Computed values

Q: What does r²SCAN on r²SCAN+rVV10 geometries give for a surface Mo atom (bonded to 10 Mo, and to 2 C of the adsorbate; 0.1 Å above the adsorbate-free surface's top heavy atom; one of 2 alike) beside intact adsorbed benzene on bare Mo(110) (coverage 0.89 per nm²)?
A: The Bader charge of Mo (ground state) is 0.28 e and the Bader charge of Mo (with the core hole, counting its charge) is -0.18 e.